Simulation summary

1. the reaction 2 Ni(tmeda)Cl2(g) + 4/3 SiH2I2(g) → Ni2Si(s) + 2 tmeda(g) + 1/3 SiCl4(g) + 4/3 I2(g) + 8/3 HCl(g), tmeda: tetramethylethylenediamine: ωB97M-V with measured sublimation enthalpies and rev-vdW-DF2's formation energy of the solid (remark: this method missed its lab check) heat of reaction at 298 K (ΔH) 1.41 eV
2. the reaction cyclo[C(CH(CH3)2)CH2CH2C(CH3)CHCH]* → cyclo[C(CH(CH3)2)CHCH2C(CH3)CHCH]* + H* on Ru(10-15): rev-vdW-DF2 (remark: this method missed its lab check) activation energy from the adsorbed reactant 0.17 eV, TS energy vs. gas-phase reactant -3.10 eV
3. amorphous SiO2 with 4.1 Si-CH3 groups/nm², surface Si atom (bonded to 3 O, and to C of the adsorbate; 1.2 Å below the adsorbate-free surface's top heavy atom) beside reacted InMe3 (split into C2H6In (on O) and CH3 (on Si)), coverage = 0.69/nm2: r2SCAN ΔSCF on r2SCAN+rVV10 geometries (remark: its lab check passed, but had no case like this; one small patch, and a learned potential made the glass; other products may be lower) Si 2p3/2 core-electron binding energy (CEBE) from the adsorbate-free substrate's vacuum level on a scale anchored to one measured line 107.38 eV, XPS chemical shift of Si 2p3/2 from the substrate component -0.71 eV, initial-state Si 2p3/2 chemical shift referenced to the substrate signal -0.73 eV, ΔBE_final(Si 2p3/2) vs. substrate peak 0.02 eV
4. the reaction SiI3N(CH3)2* → SiI2N(CH3)2* + I* on Si-terminated Mo3Si(110): rev-vdW-DF2 (remark: this method missed its lab check; DFT didn't follow the whole path) TS energy vs. gas-phase reactant -1.14 eV
5. adsorbate-free α-Al2O3(0001), ordered monolayer of the amine C8H19N (R-NH2 → RNH2*, R = octyl), areal density 5.11 nm⁻², 1-molecule supercell: optB88-vdW on rev-vdW-DF2 geometries (remark: not checked against measurements) SAM formation energy per molecule vs the unfunctionalized surface and gas-phase precursor (negative if exothermic) -2.39 eV
6. CoTe2 [P-3m1], r2SCAN structure: LAK + Boltzmann transport with a constant mean free path (remark: not checked against measurements; without dispersion, so weakly bound layers or chains may lie too far apart) transverse orbital magnetoresistance Δρ/ρ at Bλ = 100 T nm (averaged over three axes) 0.29 %, transverse orbital magnetoresistance Δρ/ρ at Bλ = 1000 T nm (averaged over three axes) 14 %, longitudinal orbital magnetoresistance Δρ/ρ at Bℓ = 100 T nm, averaged over three axes 0.21 %, longitudinal orbital magnetoresistance Δρ/ρ at Bℓ = 1000 T nm, averaged over three axes 11 %
7. amorphous In-Ga-Zn oxide (In:Ga:Zn = 3:1:2), In atom (bonded to 5 O at 2.02 to 2.21 Å), defect-free, quenched sample 5: r2SCAN with semicore states (remark: such values missed their lab check, which had only other elements; a learned potential made the glass) ¹¹⁵In nuclear quadrupole coupling constant (C_Q) 155 MHz
8. (110)-oriented orthorhombic scandium monosilicide surface [Cmcm], outer planes as cut: Sc/Sc/Si/Si at depths of 0.0/1.0/2.1/2.7 Å, axes: 4.0 × 9.9 × 3.7 Å: rev-vdW-DF2 (remark: not checked against measurements) surface energy (at mid-range chemical potentials) 2.4 J/m2, surface energy (Si-poor limit) 2.0 J/m2, surface energy (Si-rich limit) 2.9 J/m2
9. reaction Al(N(CH3)2)(acac)* → Al(N(CH3)2)* + acac* on Al-terminated RuAl(100), acac: acetylacetonate: harmonic transition-state theory on rev-vdW-DF2 (remark: this method missed its lab check on barriers) log10 of the forward rate coefficient in s⁻¹ at 200 °C -4.2, log10 of the forward rate coefficient in s⁻¹ at 300 °C -1.0, log10 of the forward rate coefficient in s⁻¹ at 400 °C 1.2, common logarithm of the rate constant of the back reaction in s⁻¹ per site, at 300 °C and unit coverages 10.4
10. loss of PF3 from Ni(PF3)3 to give Ni(PF3)2 in the gas phase: ωB97M-V//ωB97X-D3(BJ) (remark: not checked against measurements) BDE(0 K) 1.46 eV
11. delta-Al3Ni2 [P-3m1], single-crystalline, (11-20) top surface, in-plane current with I ⟂ [0001], specularity parameter p = 0 at all surfaces: r2SCAN + a Boltzmann size-effect model (remark: not checked against measurements; its bulk resistivity comes from a calculation that missed its lab check) electrical resistivity at T = 295 K for a square cross-section interconnect line with 5 nm width 25.3 uOhm cm, electrical resistivity at T = 295 K for a square cross-section interconnect line with 10 nm width 15.0 uOhm cm, electrical resistivity at T = 295 K for a square cross-section interconnect line with 20 nm width 9.65 uOhm cm
12. atomic O adsorbed on hydroxylated monoclinic HfO2(-111), with 2.3 terminal OH, 2.3 bridging OH and 2.3 H2O per nm², adsorbate loading of 0.76 per nm²: RPBE-D3//r2SCAN+rVV10 (remark: not checked against measurements) adsorption energy (negative if bound) -2.22 eV, adsorption energy relative to ½ O2 0.68 eV